First-principles data

| Formula | Case | Method | Density of states within about 0.2 eV of the Fermi energy [states/eV per atom] | Spin polarization around the Fermi energy [%] | Maximum site-projected spin moment [Bohr magnetons] | Interlayer binding energy of the bilayer [J m⁻²] |
|---|---|---|---|---|---|---|
| MnSeTe | sheet, two layers, parallel, Se over Te | rVV10 | 0.600 | 8.65 | 2.975 | 0.316 |